| Formula | Symmetry | experiment | Method | Remark | Result |
|---|---|---|---|---|---|
| Pt3Co2Al5 | C2/m | - | PET-OMat-S (machine-learned potential) | - | shear modulus (Hill average) 57.98 GPa; Young's modulus (Hill average) 156.2 GPa; Poisson's ratio (Hill average) 0.347; longitudinal speed of sound in a polycrystal 4.907 km/s; transverse speed of sound in a polycrystal 2.377 km/s; elastic Debye temperature 333.5 K |
| orthorhombic Mg3Ge2O7 | No. 36 | - | MACE-MPA-0 (machine-learned potential) | - | shear modulus (Hill average) 91.38 GPa; Young's modulus (Hill average) 231.6 GPa; Poisson's ratio (Hill average) 0.267; longitudinal speed of sound in a polycrystal 7.884 km/s; transverse speed of sound in a polycrystal 4.442 km/s; elastic Debye temperature 686.0 K |
| Ti2MoN3 | Immm | - | MACE-MPA-0 (machine-learned potential) | - | shear modulus (Hill average) 112.4 GPa; Young's modulus (Hill average) 298.7 GPa; Poisson's ratio (Hill average) 0.329; longitudinal speed of sound in a polycrystal 8.130 km/s; transverse speed of sound in a polycrystal 4.103 km/s; elastic Debye temperature 642.5 K |
| orthorhombic In6P5As | No. 21 | - | SevenNet-0 (machine-learned potential) | - | shear modulus (Hill average) 27.58 GPa; Young's modulus (Hill average) 71.02 GPa; Poisson's ratio (Hill average) 0.288; Vickers hardness (empirical estimate) 4.165 GPa; longitudinal speed of sound in a polycrystal 4.415 km/s; transverse speed of sound in a polycrystal 2.411 km/s |
| tetragonal Cs2SnGeCl6 | No. 123 | - | PET-MAD-S 1.6 (machine-learned potential) | - | shear modulus (Hill average) 12.71 GPa; Young's modulus (Hill average) 32.84 GPa; elastic constant C11 54.14 GPa; elastic constant C12 12.16 GPa; elastic constant C13 11.65 GPa; elastic constant C33 57.76 GPa |
| 4H-Si | - | Si (Fd-3m): shear modulus 66.2 GPa; Si (diamond, Fd-3m): Young's modulus 169 GPa (298 K, in the (111) plane) | LDA | - | shear modulus (Hill average) 64.81 GPa; Young's modulus (Hill average) 159.0 GPa; elastic constant C11 192.1 GPa; elastic constant C12 56.90 GPa; elastic constant C13 40.44 GPa |
| monoclinic Co2Ni2GeSi3 | No. 6 | - | MACE-MPA-0 (machine-learned potential) | - | shear modulus (Hill average) 80.84 GPa; Young's modulus (Hill average) 210.0 GPa; Poisson's ratio (Hill average) 0.299; longitudinal speed of sound in a polycrystal 6.511 km/s; transverse speed of sound in a polycrystal 3.487 km/s; elastic Debye temperature 503.1 K |
| tetragonal Ba2AlTaO6 | No. 123 | - | SevenNet-0+D3(BJ) (machine-learned potential) | - | shear modulus (Hill average) 101.3 GPa; Young's modulus (Hill average) 249.6 GPa; elastic constant C11 298.1 GPa; elastic constant C12 100.0 GPa; elastic constant C13 97.60 GPa; elastic constant C33 222.9 GPa |
| hexagonal InScO3 | No. 194 | - | PET-MAD-S 1.6 (machine-learned potential) | - | shear modulus (Hill average) 62.91 GPa; Young's modulus (Hill average) 167.7 GPa; elastic constant C11 270.1 GPa; elastic constant C12 173.5 GPa; elastic constant C13 94.84 GPa; elastic constant C33 254.2 GPa |
| trigonal MnCoPt | No. 156 | - | MACE-MPA-0 (machine-learned potential) | doubtful | shear modulus (Hill average) 70.66 GPa; Young's modulus (Hill average) 185.6 GPa; Poisson's ratio (Hill average) 0.314; longitudinal speed of sound in a polycrystal 4.515 km/s; transverse speed of sound in a polycrystal 2.353 km/s; elastic Debye temperature 330.0 K |
| hexagonal Ti3W3SiGe2 | No. 189 | - | PET-OMat-S (machine-learned potential) | - | shear modulus (Hill average) 84.76 GPa; Young's modulus (Hill average) 221.3 GPa; elastic constant C11 323.1 GPa; elastic constant C12 146.8 GPa; elastic constant C13 139.8 GPa; elastic constant C33 234.6 GPa |
| rhombohedral ZrGeO4 | No. 166 | - | MACE-MPA-0 (machine-learned potential) | doubtful: it relaxed to a cell whose proportions differ from the given one's by over 8% | shear modulus (Hill average) 71.23 GPa; Young's modulus (Hill average) 192.1 GPa; elastic constant C11 301.7 GPa; elastic constant C12 161.8 GPa; elastic constant C13 181.2 GPa; elastic constant C33 255.4 GPa |